{"formula": "Al1 Sc1", "sg": "Pm-3m, no. 221", "case": "Co diffusion via vacancies, occupying the Al lattice site, associated with a missing Al atom", "xc": "DFT (r2SCAN)", "Bader charge of Co (at the transition state) [e]": -1.56, "magnetic moment of Co (at the transition state) [μB]": 1.64, "relaxation volume (at the transition state) [Å³]": 2.9, "shortest Co-Sc distance (at the transition state) [Å]": 2.77, "shortest Co-Al distance (at the transition state) [Å]": 3.14}
{"formula": "clean Co(0001) surface", "case": "surface Co atom (bonded to 9 Co, and to C of the adsorbate; 0.1 Å above the adsorbate-free surface's top heavy atom; one of 3 alike) beside intact adsorbed CO, surface coverage 1.19 nm⁻²", "xc": "r2SCAN on r2SCAN+rVV10 geometries", "Bader charge of Co (ground state) [e]": 0.08, "Bader charge of Co (with the core hole, counting its charge) [e]": -0.03, "local spin moment of Co (ground state) [μB]": 1.61, "local spin moment of Co (with the core hole) [μB]": 0.34}